Computed values

| crystal | system | method | remark | result |
|---|---|---|---|---|
| (Y, Ta):HfO2, antipolar orthorhombic Pbca, Y/(all cations) = 6.25%, Ta/(all cations) = 6.25% | relaxed lattice parameters and positions (zero stress), one Hf28Y2Ta2O64 SQS, no configurational averaging | r2SCAN+rVV10 | - | average Bader charge per Y atom 2.25 e; average Bader charge per Hf atom 2.73 e; average Bader charge per Ta atom 3.05 e; average Bader charge per O atom -1.36 e |
| P21/c monoclinic phase of Hf0.5Zr0.5O2 with Y dopants on 6.25% of cation sites and Ta co-dopants on 6.25% | in-plane lattice fixed to the polar phase's (001) plane at -2% biaxial strain, most stable orientation of this phase, one Hf14Zr14Y2Ta2O64 special quasirandom structure | r2SCAN+rVV10 | - | average Bader charge per Y atom 2.23 e; average Bader charge per Hf atom 2.71 e; average Bader charge per Zr atom 2.68 e; average Bader charge per Ta atom 3.03 e; average Bader charge per O atom -1.34 e |
| yttrium and niobium co-doped tetragonal-phase HfO2 (P42/nmc), at 6.25% and 6.25% of cation sites, respectively | relaxed lattice parameters and positions (zero stress), one Hf28Y2Nb2O64 SQS, no configurational averaging | r2SCAN+rVV10 | - | average Bader charge per Y atom 2.26 e; average Bader charge per Hf atom 2.74 e; average Bader charge per Nb atom 2.84 e; average Bader charge per O atom -1.36 e |
| Y-substituted m-phase ZrO2 (P21/c) with an Y cation fraction of 6.25% and a compensating O-vacancy fraction of 1.56% | in-plane lattice fixed to the polar phase's (001) plane at -1% biaxial strain, most stable orientation of this phase, one Zr30Y2O63 special quasirandom structure | r2SCAN+rVV10 | - | average Bader charge per Y atom 2.24 e; average Bader charge per Zr atom 2.67 e; average Bader charge per O atom -1.34 e |
| (Y, Nb):HfO2, antipolar orthorhombic Pbca, Y/(all cations) = 12.5%, Nb/(all cations) = 12.5% | relaxed lattice parameters and positions (zero stress), one Hf24Y4Nb4O64 SQS, no configurational averaging | r2SCAN+rVV10 | - | average Bader charge per Y atom 2.24 e; average Bader charge per Hf atom 2.73 e; average Bader charge per Nb atom 2.88 e; average Bader charge per O atom -1.34 e |
| HfO2:Y,Ti (Pbcn, cation fractions 6.25% Y and 3.12% Ti, compensating V_O on 1.56% of O sites) | relaxed lattice parameters and positions (zero stress), one Hf29Y2TiO63 SQS, no configurational averaging | r2SCAN+rVV10 | - | average Bader charge per Y atom 2.26 e; average Bader charge per Hf atom 2.73 e; average Bader charge per Ti atom 2.30 e; average Bader charge per O atom -1.37 e |
| monoclinic ZrO2 of space group P21/c doped with Y (12.5% of cation sites) and Ge (6.25% of cation sites), compensated by vacancies on 3.12% of O sites | relaxed lattice parameters and positions (zero stress), one Zr26Y4Ge2O62 SQS, no configurational averaging | r2SCAN+rVV10 | - | average Bader charge per Y atom 2.24 e; average Bader charge per Zr atom 2.67 e; average Bader charge per Ge atom 2.55 e; average Bader charge per O atom -1.35 e |
| monoclinic Hf0.5Zr0.5O2 of space group P21/c doped with Y (6.25% of cation sites) and Ce (3.12% of cation sites), compensated by vacancies on 1.56% of O sites | relaxed lattice parameters and positions (zero stress), one Zr15Hf14Y2CeO63 SQS, no configurational averaging | r2SCAN+rVV10 | - | average Bader charge per Y atom 2.24 e; average Bader charge per Hf atom 2.71 e; average Bader charge per Zr atom 2.68 e; average Bader charge per Ce atom 2.40 e; average Bader charge per O atom -1.35 e |
| monoclinic (P21/c) ZrO2 with Y on 6.25% of the cation sites and compensating vacancies on 1.56% of the O sites | stress-free, one quasi-random Zr30Y2O63 cell | r2SCAN+rVV10 | - | average Bader charge per Y atom 2.24 e; average Bader charge per Zr atom 2.68 e; average Bader charge per O atom -1.35 e |
| vacancy-compensated antipolar Pbca-Hf0.5Zr0.5O2 (6.25 cation% Y, 6.25 cation% Ga, 3.12% of O sites vacant) | relaxed lattice parameters and positions (zero stress), one Hf14Zr14Y2Ga2O62 SQS, no configurational averaging | r2SCAN+rVV10 | - | average Bader charge per Y atom 2.25 e; average Bader charge per Hf atom 2.72 e; average Bader charge per Zr atom 2.68 e; average Bader charge per Ga atom 2.00 e; average Bader charge per O atom -1.36 e |
| P21/c monoclinic phase of ZrO2 with Y dopants on 6.25% of cation sites and Ta co-dopants on 6.25% | in-plane lattice fixed to the polar phase's (001) plane at 0% biaxial strain, most stable orientation of this phase, one Zr28Y2Ta2O64 special quasirandom structure | r2SCAN+rVV10 | - | average Bader charge per Y atom 2.24 e; average Bader charge per Zr atom 2.68 e; average Bader charge per Ta atom 3.03 e; average Bader charge per O atom -1.34 e |
| monoclinic (P21/c) Hf0.5Zr0.5O2 with Y on 12.5% of the cation sites and compensating vacancies on 3.12% of the O sites | clamped to the polar phase's (001) plane at -2% biaxial strain, in its own lowest orientation, one quasi-random Hf14Zr14Y4O62 cell | r2SCAN+rVV10 | - | average Bader charge per Y atom 2.23 e; average Bader charge per Hf atom 2.70 e; average Bader charge per Zr atom 2.67 e; average Bader charge per O atom -1.36 e |
| yttrium and vanadium co-doped tetragonal-phase ZrO2 (P42/nmc), at 9.38% and 9.38% of cation sites, respectively | relaxed lattice parameters and positions (zero stress), one Zr26Y3V3O64 SQS, no configurational averaging | r2SCAN+rVV10 | - | average Bader charge per Y atom 2.26 e; average Bader charge per Zr atom 2.69 e; average Bader charge per V atom 2.32 e; average Bader charge per O atom -1.31 e |
| polar orthorhombic (Pca21) HfO2 with Y on 12.5% of the cation sites and compensating vacancies on 3.12% of the O sites, with the dopants filling adjacent cation planes in turn, normal to the polar phase's a axis | stress-free, Hf28Y4O62 cell | r2SCAN+rVV10 | - | average Bader charge per Y atom 2.24 e; average Bader charge per Hf atom 2.72 e; average Bader charge per O atom -1.37 e |
| yttrium-doped ZrO2 in the polar Pca2_1 phase, Y on 12.5% of cation sites with compensating V_O on 3.12% of O sites | relaxed lattice parameters and positions (zero stress), one Zr28Y4O62 SQS, no configurational averaging | r2SCAN+rVV10 | a more distorted form of the stress-free polar phase is lower | average Bader charge per Y atom 2.26 e; average Bader charge per Zr atom 2.68 e; average Bader charge per O atom -1.35 e |
| yttrium-doped tetragonal Hf0.5Zr0.5O2 (space group P42/nmc) with Y on 6.25% of its cation sites and compensating vacancies on 1.56% of its O sites | relaxed lattice parameters and positions (zero stress), one Hf15Zr15Y2O63 SQS, no configurational averaging | r2SCAN+rVV10 | - | average Bader charge per Y atom 2.26 e; average Bader charge per Hf atom 2.73 e; average Bader charge per Zr atom 2.70 e; average Bader charge per O atom -1.36 e |
| tetragonal (P42/nmc) Hf0.5Zr0.5O2 with Y on 6.25% of the cation sites and compensating vacancies on 1.56% of the O sites | clamped to the polar phase's (001) plane at 0% biaxial strain, in its own lowest orientation, one quasi-random Hf15Zr15Y2O63 cell | r2SCAN+rVV10 | the tetragonal cell is distorted, and is tetragonal only on average | average Bader charge per Y atom 2.26 e; average Bader charge per Hf atom 2.73 e; average Bader charge per Zr atom 2.69 e; average Bader charge per O atom -1.36 e |
| monoclinic (P21/c) Hf0.5Zr0.5O2 with Y on 6.25% of the cation sites, Gd on 6.25% of the cation sites and compensating vacancies on 3.12% of the O sites | stress-free, one quasi-random Hf14Zr14Y2Gd2O62 cell | r2SCAN+rVV10 | - | average Bader charge per Y atom 2.24 e; average Bader charge per Hf atom 2.71 e; average Bader charge per Zr atom 2.67 e; average Bader charge per Gd atom 2.20 e; average Bader charge per O atom -1.36 e |
| Y,Ce-codoped polar orthorhombic (Pca2_1) ZrO2 with Y on 6.25% and Ce on 3.12% of the cation sites and compensating vacancies on 1.56% of the O sites | relaxed lattice parameters and positions (zero stress), one Zr29Y2CeO63 SQS, no configurational averaging | r2SCAN+rVV10 | - | average Bader charge per Y atom 2.25 e; average Bader charge per Zr atom 2.69 e; average Bader charge per Ce atom 2.37 e; average Bader charge per O atom -1.35 e |
| polar orthorhombic (Pca21) ZrO2 with Y on 12.5% of the cation sites and compensating vacancies on 3.12% of the O sites, with the dopants filling adjacent cation planes in turn, normal to the polar phase's b axis | stress-free, Zr28Y4O62 cell | r2SCAN+rVV10 | the polar phase is strongly distorted | average Bader charge per Y atom 2.25 e; average Bader charge per Zr atom 2.68 e; average Bader charge per O atom -1.36 e |
| polar Pca2₁ ZrO2 with cation-site fractions of 6.25% Y and 6.25% Nb | (001) film, biaxial strain ε = -2%, one quasi-random cation arrangement in a Zr28Y2Nb2O64 cell | r2SCAN+rVV10 | - | average Bader charge per Y atom 2.24 e; average Bader charge per Zr atom 2.69 e; average Bader charge per Nb atom 2.88 e; average Bader charge per O atom -1.33 e |
| monoclinic HfO2 of space group P21/c doped with Y (6.25% of cation sites) and Si (3.12% of cation sites), compensated by vacancies on 1.56% of O sites | relaxed lattice parameters and positions (zero stress), one Hf29Y2SiO63 SQS, no configurational averaging | r2SCAN+rVV10 | - | average Bader charge per Y atom 2.24 e; average Bader charge per Hf atom 2.72 e; average Bader charge per Si atom 3.30 e; average Bader charge per O atom -1.38 e |